| Formula | Symmetry | Case | Method | Static dielectric constant ε$_{0}$ |
|---|---|---|---|---|
| tetragonal CdK$_{2}$SiSe$_{4}$ | I$\bar{4}$, tetragonal | - | DFT-r2SCAN | 11.1 |
| monoclinic Sc$_{3}$YO$_{8}$ | Cm, monoclinic | biaxially strained by +1.6% in the (010) plane, cell otherwise fixed | DFT-r2SCAN | 13.9 |